Cl-passivated Si(001)-(2×1) with one P atom immediately below the reaction site, reaction SiCl2(g) + Cl* → SiCl3* (insertion in a surface bond) at a surface Si atom, 2.36 nm² supercell by rev-vdW-DF2//r²SCAN+rVV10 (remark: not checked against measurements) -> reactant adsorption energy (negative if bound) -0.14 eV, product energy referenced to the separated reactants -1.18 eV
Mo adatom on freestanding 1H-MoS2 (monolayer, ε = 6% biaxial tension) with one S vacancy on each side, nearest to each other by r²SCAN+rVV10 (remark: not checked against measurements; assumes that the spin changes freely; leaving the opening costs more) -> out-of-plane migration barrier through the layer from the landing site 1.16 eV
the gas-phase dissociative electron attachment e⁻ + ScCl3(C2H4) → ScCl3⁻ + C2H4 by PBE0-D3(BJ)//ωB97X-D3(BJ) (remark: not checked against measurements) -> thermodynamic threshold (T = 0 K) -1.03 eV
bare W(110), reaction HfCp(NMe2)3 → Hf(C5H5)(NMe2)2* + NMe2* (HfCp(NMe2)3 = (cyclopentadienyl)tris(dimethylamido)hafnium), 1.13 nm² cell by r²SCAN+rVV10 (remark: this method missed its lab check on barriers; crowded by its periodic images; the adsorbed molecule has a nearly broken bond) -> reaction barrier from the adsorbed state 1.19 eV
hydroxyl-covered (0001) face of alpha-Al2O3 with 15.3 bridged OH groups/nm², band of the rock of CH3 bonded to N (mixed with the bend of OH bonded to two Al; the 2nd highest in wavenumber of 3 such; 2 modes per cell) at the reacting site after the step O-H* + SiMe2(NMe2)2 → O-SiMe2(NMe2)* + HNMe2, 1.4 nm² surface cell by PBEsol (remark: not checked against measurements; the product may have lower forms; rough, from few k-points) -> per-cell infrared absorption intensity summed over x and y in the surface plane 42 km/mol
TaCl5 on am-InGaZnO4 with a surface OH concentration of 6.9×10¹⁴ cm⁻², coverage 0.86 per nm², reacted: split into TaCl4 (on In and O) and Cl (on Ga), 1 Ta-Cl bond opened by RPBE-D3//r²SCAN+rVV10 (remark: not checked against measurements; one small patch, and a learned potential made the glass; the surface is metastable, as it has a lower form; other products may be lower) -> reaction energy for chemisorption from the gas, with reaction at the surface (negative = exothermic) -2.58 eV
rhombohedral LaAlO3 (R-3c), vacancy of O next to a vacancy of O, in its lowest form at each charge by HSE06 (remark: not checked against measurements) -> (+1/0) thermodynamic transition level above the valence band edge 3.94 eV
AlN(10-10) with coadsorbed NH2 and H, one on each first-layer Al and N atom, respectively, C atom (in CH3Al; bonded to 3 H and Al) of the adsorbed product of the step N-H* + N-AlMe2* → (N)2AlMe* + CH4 (earlier: AlMe3 monomer binds at N-H and loses Me as CH4), coverage = 1.08/nm2 by HSE06 ΔSCF on r²SCAN+rVV10 geometries (remark: its lab check passed, but had no case like this; the product may have lower forms) -> C 1s XPS peak position on a binding-energy scale zeroed at the adsorbate-free surface's vacuum level and calibrated with one measured line 287.99 eV
zinc monoselenide (ZnSe), antimony atom occupying a zinc lattice site (Sb_Zn) by DD-RSH-CAM (remark: a charge may not be stable) -> (+3/+2) thermodynamic transition level above the valence band edge 0.29 eV, (+3/+2) thermodynamic transition level below the conduction band edge 2.79 eV
an O vacancy in amorphous Ga-Zn oxide (Ga:Zn = 1:5), mean over sites by HSE06 (remark: a learned potential made the glass; not checked against measurements; the RPA puts such levels lower in energy) -> (+2/0) thermodynamic transition level below the conduction band edge 0.38 eV, thermodynamic transition level ε(+2/0) measured downwards from the CBM, after any downhill hop in each charge state 0.17 eV, +2/0 transition level below the conduction band, with both charges kept at one site 0.45 eV
gaseous RuF2(CO)4⁺, doublet, cation of: tetracarbonyldifluororuthenium by ωB97X-D3(BJ) -> minimum stockholder (Hirshfeld) spin population summed over C and O of one carbonyl ligand -0.01, highest Hirshfeld spin density on any one CO ligand 0.03
In-Ga-Zn oxide (amorphous, 2:1:1 metal atomic ratio), O atom (neighbours In at 2.09 Å (which has 5 O), In at 2.13 Å (4 O), In at 2.29 Å (6 O), In at 2.30 Å (6 O); 2.55 Å from the defect) at an O vacancy (charge +2; the missing O was bonded to 3 In; nearest metals In at 2.2 Å, In at 2.5 Å, Ga at 2.7 Å, Zn at 2.7 Å and Zn at 2.8 Å) by r²SCAN (remark: not checked against measurements; a learned potential made the glass; includes a lasting rearrangement of the glass; without the cell's charged background, about 0.2 eV higher per unit of positive charge; with the core hole its sign may differ) -> initial-state contribution to the O 1s binding energy shift from the average over O atoms in the defect-free film 0.92 eV, O 1s binding energy shift in the initial-state approximation, relative to the same atom without the defect 0.65 eV
clean Mo(110), reaction [C2H5O]* + Mo(cht)(CO)3 → [C2H5O]Mo(cht)(CO)2* + CO (Mo(cht)(CO)3 = tricarbonyl(cycloheptatriene)molybdenum) at a full inhibitor layer of ethanol (bound by EtOH → C2H5O* + ½ H2; 5.9 per nm²), 1.54 nm² supercell, gas pressure 10 Pa by transition-state theory on optB88-vdW//r²SCAN+rVV10 (remark: not checked against measurements; from a constrained structure, not a true saddle; the constraint may raise the top; with estimated vibrations) -> base-10 logarithm of the unimolecular rate constant from the adsorbed state in s⁻¹ at 250 °C -15.6
amorphous Ga-Zn oxide (Ga:Zn = 5:1), Ga atom (with a share of the trapped electrons; neighbours O at 1.86, 1.90 and 1.97 Å; nearest metal Zn at 2.46 Å; 3.35 Å from the defect) at interstitial H (charge -1; as a hydroxyl; nearest metals Ga at 2.3 Å, Zn at 2.8 Å, Ga at 3.0 Å, Ga at 3.1 Å and Ga at 3.1 Å) by LAK on r²SCAN geometries (remark: such values missed their lab check; a learned potential made the glass; metals trap two of the electrons, and in HSE06 such forms are almost never as stable as charge +1) -> ⁷¹Ga QCC (C_Q) -28.6 MHz, electric field gradient asymmetry parameter 0.73
β-Si3N4 (P63/m), Ge on N's site, on the N site with 3 Si neighbours at a mean 1.74 Å, net spin 1 μB at charge 0 and 0 μB at charge -1, in a metastable form at charge 0 by HSE06 (remark: one charge is never the lowest (negative U); it has rearranged away from the named sites; such energies were too low in their lab check) -> vertical emission energy for radiative electron capture at charge state 0 1.94 eV, vertical photoionisation energy for electron release from charge state -1 4.38 eV, vertical transition energy for radiative hole capture, initial charge state -1 1.38 eV, E_abs for hole photoemission to the valence band from q = 0 (vertical) 3.83 eV
atomic hydrogen on the aluminum-terminated (110) facet of the CuAl2 θ phase (one adatom per cell), cut with its top layer 1.35 Å above the next (Al) layer, termination variant 1, 163 Å² surface cell by PBEsol + Boltzmann transport (remark: the same calculation in r2SCAN missed its lab check on pure metals) -> surface diffuseness 1 − p (0 = fully specular) 0.427, excess resistivity × film thickness per surface, thick-film limit, mean over current directions 5.34 μΩ cm nm, dρ/d(1/t) per surface in the thick-film limit, J ∥ [001] 4.42 μΩ cm nm, dρ/d(1/t) per surface in the thick-film limit, J ∥ [1-10] 6.27 μΩ cm nm, effective diffuse-scattering area per defect 8.3 Å², Δ(ρt)/n_d with n_d in nm⁻² (clean surface as reference) 1.04 μΩ cm nm
substitution of Si by Sb at the coincidence interface formed by the Si-terminated (111) surface of CoSi2 and the N-terminated (0001) surface of WC-type TaN, Γ = 1/0.86 atoms/nm², 7:12 interface supercell, twisted by 10.9°, TaN lattice strained -2.2% and -2.2% by r²SCAN (remark: not checked against measurements; an idealized interface, with no sites tried inside the TaN; a lower structure may exist; the clean interface may be only metastable) -> solute segregation energy to the energetically preferred site from a substitutional site in bulk CoSi2 (negative if bound) -0.73 eV
dimerized Ge(100) (2×1) with a monolayer of H, one on each dimer atom, N atom (in C6H18HfN3; bonded to 2 C and Hf; one of 3 alike) of the adsorbed product of the step Ge-H* + Hf(NMe2)4 → Ge-Hf(NMe2)3* + HNMe2, coverage = 0.78/nm2 by HSE06 ΔSCF on r²SCAN+rVV10 geometries (remark: not checked against measurements; the product may have lower forms) -> N 1s binding energy shift relative to N bonded to 2 C and one Hf in gas-phase TDMAH -0.05 eV
gas-phase dissociation P(iPr)Cl2 → PCl2 + iPr by B2GP-PLYP-D3(BJ)//ωB97X-D3(BJ) (remark: not checked against measurements) -> BDE at 0 K 2.76 eV
Mg/Nb co-doped zinc-blende GaN (16.7% Mg and 8.33% Nb, as fractions of cation sites), 0 GPa, Ga36Mg8Nb4N48 quasirandom supercell, single configuration by HSE06 on r²SCAN+rVV10 geometries (remark: not checked against measurements) -> VBM position with the wurtzite VBM as zero, anion-aligned 0.44 eV, shift of the conduction band minimum from its wurtzite-phase value, referenced to the anions -0.53 eV
CH3C(C)CHC(C)CH2/Ru(0001) by rev-vdW-DF2 (remark: this method missed its lab check) -> E_f (vs. CH4(g), H2(g)) 5.34 eV
a bilayer of α-In2Se3 (fourfold side up) on α-In2Se3 (fourfold side down) in AbBcA BaCcB stacking, at -2% biaxial strain, sites lettered from the bottom, anions in capitals by optB86b-vdW (remark: not checked against measurements; a layer's own planes slip at some shifts, so it may keep its form only by symmetry) -> potential step (top vacuum minus bottom vacuum) 26.0 mV, interlayer shear mode (SM) frequency for rigid layers 12.2 cm⁻¹, interlayer breathing frequency ω_LB in the rigid-layer model 21.3 cm⁻¹, difference in mean electrostatic potential at the atomic sites (upper layer minus lower) 26.6 mV
vacancy-compensated ZrO2:La (space group Pca21, 6.25 at.% La on a cation basis, 1.56% of O sites empty, dopants filling neighboring cation planes ⊥ c in turn), unclamped Zr30La2O63 supercell, homogeneous polarization inversion via centrosymmetric Pbcm, O shifting across the cation planes by r²SCAN+rVV10 (remark: not checked against measurements) -> transition-state energy for polarization switching, relative to the initial polar state 109.8 meV per formula unit, energy offset of the reversed-polarization state from the starting state, without dopant migration -0.1 meV per formula unit, switched charge density along c divided by two (P_s) 61.0 μC cm⁻²
elementary step Ti(CH3)Cl* + * → Ti(CH3)* + Cl* on C54-TiSi2(111) with Si termination by rev-vdW-DF2 (remark: this method missed its lab check) -> energy barrier for the surface reaction from the adsorbed initial state 0.76 eV
Ca/Ge co-doped zinc-blende GaN (16.7% Ca and 16.7% Ge, as fractions of cation sites), 0 GPa, Ga32Ca8Ge8N48 quasirandom supercell, single configuration by r²SCAN+rVV10 (remark: not checked against measurements) -> lattice constant a 4.599 Å
cation-codoped polar orthorhombic ZrO2 containing Ga (3.12% of cation sites) and Ta (3.12% of cation sites), zero external stress, one Zr30GaTaO64 SQS supercell, one domain, index 1 for the long axis and 3 for the polar axis, pointing along P relative to fluorite by LDA (remark: not checked against measurements) -> elastic constant C44 82 GPa, elastic constant C55 89 GPa, elastic constant C66 124 GPa
zinc-blende AlP (F-43m), interstitial Ti, in the growth that favours it most, with chemical potentials relative to the elements of -1.31 eV for Ti by r²SCAN with HSE06 band edges (remark: a lower state may be missing; an unsure finite-size correction; not checked against measurements) -> formation energy E_f of the defect with charge +4 for a Fermi level at the top of the valence band -0.04 eV, formation energy E_f of the defect with charge +3 for a Fermi level at the top of the valence band 0.11 eV
a-Ga2O3, O atom (bonded to 3 Ga; 2.91 Å from the defect) at an O vacancy (charge +2; the missing O was bonded to 3 Ga; nearest metals Ga at 1.8 Å, Ga at 2.2 Å, Ga at 2.4 Å, Ga at 2.4 Å and Ga at 3.2 Å) by r²SCAN (remark: not checked against measurements; a learned potential made the glass; includes a lasting rearrangement of the glass; without the cell's charged background, about 0.2 eV higher per unit of positive charge; with the core hole its sign may differ) -> initial-state contribution to the O 1s binding energy shift from the average over O atoms in the defect-free film 0.20 eV, O 1s binding energy shift in the initial-state approximation, relative to the same atom without the defect 0.22 eV
single copper adatom on copper (100) with indium on a quarter of the top-layer lattice sites by r²SCAN+rVV10 (remark: the adatom is metastable, as it's lower once it enters or rearranges the surface; the added element's arrangement is assumed) -> distance to the closest Cu atom at the energetically most favorable site 2.35 Å, height h at the preferred adsorption site, above the top atom of the clean surface 1.13 Å, Bader charge q in the most favorable site -0.04 e, abs(m_s) of the adatom from Hirshfeld partitioning, lowest-energy adsorption site 0.00 μ_B
a-In2O3, O atom (neighbours In at 2.06 Å (which has 5 O), In at 2.09 Å (5 O), In at 2.13 Å (6 O); 2.43 Å from the defect) at an O vacancy (charge +1; the missing O was bonded to 4 In; nearest metals In at 1.9 Å, In at 2.2 Å, In at 2.3 Å, In at 2.6 Å and In at 3.6 Å) by HSE06 on r²SCAN geometries (remark: not checked against measurements; a learned potential made the glass; it may ionize in a larger cell; this form is never the stable one in HSE06) -> isotropic hyperfine interaction constant of the ¹⁷O nucleus -42.4 MHz, ¹⁷O hyperfine tensor eigenvalue closest to zero -36.7 MHz, principal ¹⁷O hyperfine coupling constant of intermediate magnitude -37.0 MHz, principal ¹⁷O hyperfine coupling constant of largest magnitude -53.6 MHz
MoOBr2 adsorbed on the Mo/N-terminated (001) surface of β-Mo2N by RPBE//rev-vdW-DF2 (remark: the same calculation in rev-vdW-DF2 missed its lab check; some starts fell apart, so it may be short-lived) -> chemisorption or physisorption energy (negative if bound) -3.10 eV, energy of formation from Mo(s), HBr(g), H2O(g) and H2(g) -2.68 eV
Cl-terminated Si(001)-(2×1), neutral In atom on Si's site, 2.36 nm² supercell by r²SCAN+rVV10 (remark: this method missed its lab check) -> segregation energy from the ninth to the top atomic layer, negative if favourable -0.53 eV, layer-9-to-layer-2 segregation energy, negative values favour segregation -0.17 eV, ΔE_seg (L9 → L3, trough site between dimer rows), <0 favourable -0.33 eV, ΔE(9→3) under a dimer row, negative when favorable 0.05 eV, segregation energy from layer 9 to layer 4 (between dimer rows), negative if favorable -0.25 eV, E(layer 4, under a dimer row) − E(layer 9) 0.15 eV